Calculated properties

compound; symmetry; system; functional; remark; result
gaseous WF2(OH); -; name: difluoro(hydroxo)tungsten; binary-encounter-Bethe (BEB) theory on Hartree-Fock orbitals with an ωB97M-V threshold; "not checked against measurements; Hartree-Fock's electronic state may differ from DFT's; a ground state's spin is unsure"; "total electron-impact ionization cross section Q_ion(10 eV) 0.195 Å²; total electron-impact ionization cross section Q_ion(12 eV) 0.521 Å²; total electron-impact ionization cross section Q_ion(15 eV) 1.03 Å²; total electron-impact ionization cross section Q_ion(20 eV) 2.27 Å²; total electron-impact ionization cross section Q_ion(30 eV) 4.73 Å²; total electron-impact ionization cross section Q_ion(50 eV) 7.05 Å²"
S-substitutional Co in freestanding ML 2H-WS2; -; -; rev-vdW-DF2; -; favoured charge state q for EF in the middle of the gap 0.00 e
amorphous indium gallium oxide (1:1 In:Ga) with one O replaced by N; -; O site, d(O–Ga) = 1.89, 1.92, 2.20 Å and d(O–In) = 2.16 Å in the defect-free cell; HSE06 (relaxed in HSE06); "a learned potential made the glass; not checked against measurements, and a related check on crystals missed; the RPA puts such levels lower in energy; one site in one model; includes a lasting rearrangement of the glass"; transition level (+/-) below Ec 0.98 eV
gaseous WH2Cl2; -; name: dichlorodihydridotungsten; ωB97M-V//ωB97X-D3(BJ); -; "energy change on structural relaxation of the cation after vertical ionization -0.33 eV; ΔE for anion relaxation from the neutral equilibrium structure -0.36 eV"
amorphous Si3N4 with surface densities of 4.3 NH2 and 4.3 NH per nm²; -; "reaction [C2H3O2]* + Mo(CO)6 → [C2H3O2]Mo(CO)5* + CO at a full inhibitor layer of acetic acid (bound by AcOH + NH2* → C2H3O2* + NH3; 4.3 per nm²), at a gas pressure of 10 Pa, in a 1.16 nm² simulation cell"; transition-state theory on ωB97M-V//r²SCAN+rVV10; "not checked against measurements; its edge-sharing tetrahedra may be unusually reactive; one patch of a glass that a learned potential made; the slab has a lower form; with estimated vibrations"; "Arrhenius activation energy referenced to the adsorbed state at 250 °C 1.32 eV; log10 of the rate constant from the adsorbed state in s⁻¹ at 250 °C -0.6; log10 of the rate constant of the reverse reaction in s⁻¹ at 250 °C 8.6; base-10 logarithm of the reactive sticking coefficient, 250 °C -11.6"
CH3Cl* on TiSi2(131) (C54 phase, Si/Ti termination, cell with a < b < c); -; -; optB88-vdW//rev-vdW-DF2; the same calculation in rev-vdW-DF2 missed its lab check on binding energies; "harmonic Gibbs free energy of adsorption at 10 Pa and 200 °C 0.13 eV; harmonic Gibbs free energy of adsorption at 10 Pa and 300 °C 0.35 eV; harmonic Gibbs free energy of adsorption at 10 Pa and 400 °C 0.57 eV"
interstitial Bi in a-SiCN:H with 39 at.% H; -; charge state q = +2, lowest-energy site per supercell, averaged over supercells; r2SCAN meta-GGA; "this method missed its lab check; the glass is a bond-switching model"; shortest Bi–X distance (X = any atom) 2.17 Å
alpha-quartz SiO2; P3221; interstitial Cu, charge 0, spin 1/2, about C2 symmetry, nucleus: O with 2 Si at 1.63 to 1.64 Å and 1 Cu at 2.15 Å, 2.15 Å from the atom with the most spin, mean of 2 alike; HSE06 hybrid DFT; this charge is never the stable one; "¹⁷O A_iso -22.2 MHz; anisotropic ¹⁷O hyperfine coupling constant b (A∥ = a + 2b) -1.78 MHz; ¹⁷O NQCC -5.12 MHz; EFG asymmetry parameter η 0.64; N↑ − N↓ in the atom's Voronoi cell 0.016 electrons; l = 0 projected spin population in the atom's PAW sphere 0.002 electrons"
decomposition of adsorbed Al(Me-amd)Cl2 into adsorbed Al(Me-amd)Cl and one chlorine adatom on the Al/Co-terminated (110) surface of CoAl; -; Me-amd: N,N'-dimethylacetamidinate; harmonic transition-state theory on r²SCAN+rVV10//rev-vdW-DF2; "the same calculation in rev-vdW-DF2 missed its lab check on barriers; close to its periodic image, so may depend on the cell's size; the slab's lower magnetic state isn't used"; "base-10 logarithm of the forward reaction rate constant in s⁻¹ at 200 °C 10.4; base-10 logarithm of the forward reaction rate constant in s⁻¹ at 300 °C 10.8; base-10 logarithm of the forward reaction rate constant in s⁻¹ at 400 °C 11.1; common logarithm of the rate constant of the back reaction in s⁻¹ per site, at 300 °C and unit coverages 6.9; log10 of the reaction probability per gas-surface collision at 300 °C 0.0"
slab model of the monoclinic ZrO2 (111) surface (P21/c, free-standing, 3 cation layers); -; uncovered surfaces; one-shot HSE06 on r²SCAN+rVV10 orbitals and geometries; "this method missed its lab check; the k-mesh can miss a band edge"; E_vac − E_VBM(bulk) averaged over both surfaces 7.95 eV
hydroxylated α-Al2O3(0001), with 15.3 bridging OH per nm²; -; "surface O atom (bonded to H and 2 Al, and to In of the adsorbate; donating 2 H bonds to O; 0.1 Å above the adsorbate-free surface's top heavy atom) beside intact adsorbed InEt3, coverage 0.73 per nm²"; r²SCAN+rVV10; -; "bonded O–H distance 0.98 Å; shortest O–Al bond 1.86 Å; longest O–Al bond 2.03 Å; O(surface)-In(adsorbate) bond distance 2.34 Å; shortest donated H···O hydrogen-bond length 2.04 Å"
bond-breaking step that turns adsorbed AlF3 into adsorbed AlF2 plus fluorine adatom on Al/Ir-terminated IrAl(110); -; -; rev-vdW-DF2; this method missed its lab check; "forward barrier Ea,fwd, referenced to the adsorbed reactant 0.78 eV; saddle-point energy with respect to the gaseous reactant -1.42 eV"